Calculated properties

compound; space group; system; theory; remark; result
Rh4NiSi2; R-3m; (0001) surface, 13.1 Å film; r2SCAN+rVV10; -; "N(E) within ~0.2 eV of EF 0.727 states/eV per atom; degree of spin polarisation around EF -45.12 %; maximum local spin moment 0.859 Bohr magnetons"
WMo2Cr(110); P4mm, tetragonal; 4.3 Å slab; r2SCAN+rVV10; -; N(E) within ~0.2 eV of EF 1.128 states/eV per atom
IrRh2CoAl4; R-3m; (10-10) surface, 6.0 Å film; r²SCAN; -; "N(E) within ~0.2 eV of EF 0.333 states/eV per atom; degree of spin polarisation around EF -22.24 %; maximum local spin moment 1.427 Bohr magnetons"
Sc5Ni4Zn; P4/mmm; (101) surface, 12.4 Å film; LDA; doubtful; N(E) within ~0.2 eV of EF 0.796 states/eV per atom